Formula & Space group & Case & Theory & Remark & Result \\
\hline
gas-phase reaction HfCl4(NCMe) → HfCl4 + MeCN & - & NCMe: acetonitrile & ωB97M-V//PBE0-D3(BJ) & not checked against measurements & bond-breaking enthalpy at 298 K 68.0 kJ mol⁻¹; Gibbs free energy change of the reaction at 298 K and 1 bar 28 kJ mol⁻¹; Gibbs free energy change of the reaction at 500 K and 1 bar -2 kJ mol⁻¹; Gibbs free energy change of the reaction at 700 K and 1 bar -31 kJ mol⁻¹ \\
monoclinic HfO$_{2}$ & - & Os$_\text{Hf}$, spin magnetic moments of 3 and 2 μB in charge states +1 and 0, respectively & r²SCAN & the host also self-traps holes; such barriers missed their lab check, and real ones can be far lower & classical hole trapping barrier from configuration-coordinate potential energy curves, defect charge 0 before capture 0.66 eV; Marcus activation energy for hole capture by the defect in charge state 0 0.58 eV \\
amorphous oxide of In and Ga in the atomic ratio 1:5 & - & Ga atom (bonded to 4 O at 1.83 to 1.88 Å) (the lower in coupling of 2 such), defect-free quenched configuration #1 & r²SCAN & such values missed their lab check; a learned potential made the glass; the sign means little, as η is near 1 & ⁷¹Ga quadrupole coupling constant (C_Q) 6.8 MHz; quadrupolar asymmetry parameter η$_{Q}$ 0.93 \\
amorphous SiO2 with 4.1 OH per nm² & - & MoOCl4 adsorbed on a full inhibitor layer of trimethoxy(propyl)silane (bound by Si(nPr)(OMe)3 + H* → SiC5H13O2* + CH4O; 2.8 per nm²), less one molecule per cell,, 1.45 nm² cell, gas at 10 Pa & transition-state theory on HSE06-D3(BJ)//r2SCAN+rVV10 & not checked against measurements; one patch of a glass that a learned potential made; the slab has a lower form; with estimated vibrations & lg θ$_{eq}$ for molecular adsorption at 400 °C, with no reactions considered -5.4 \\
amorphous In-Ga-Zn oxide (In:Ga:Zn = 2:2:1) & - & Ga atom (bonded to 5 O at 1.86 to 2.13 Å) (the higher in coupling of 2 such), defect-free, quenched sample 5 & r²SCAN & such values missed their lab check; a learned potential made the glass & ⁷¹Ga quadrupole coupling constant (C_Q) 12.2 MHz; quadrupolar asymmetry parameter η$_{Q}$ 0.88 \\
wurtzite-structure (B4) CoO(0001) with 5.7 bridging OH per nm², standing in for the native oxide of cobalt & - & (dimethylamino)trimethylsilane adsorbed, cell footprint 1.40 nm² & optB88-vdW//r2SCAN+rVV10 & not checked against measurements; this method nearly closes the oxide's gap & E$_{ads}$ of the molecule (negative = bound) -0.88 eV \\
gaseous BMe(AsH3) & - & name: (arsine)(methyl)boron & binary-encounter-Bethe (BEB) theory on Hartree-Fock orbitals with an ωB97M-V threshold & not checked against measurements; a ground state's spin is unsure & total electron-impact ionization cross section at the peak 10.9 Å²; E(σ$_{max}$) for electron-impact ionization 60 eV \\
hexagonal Ru & P6$_{3}$/mmc & Cu replacing Ru at the I$_{2}$ fault, (0001) plane, & r²SCAN & not checked against measurements; the reference site may not be converged & segregation energy at the site closest to the fault plane (negative = bound) -0.362 eV \\